Simulation summary

interstitial H in a-InGaZnO4 at a reduced density of 5.24 g/cm³, 168-atom sample no. 1 by r²SCAN + transition-state theory (remark: a learned potential made the glass; the activation energy is too high, to judge by measurements) => Arrhenius activation energy of the defect diffusivity (q = +1, 100–400 °C) 1.34 eV, log10 of the Arrhenius prefactor of the diffusivity in cm²/s for charge +1 between 100 and 400 °C -1.2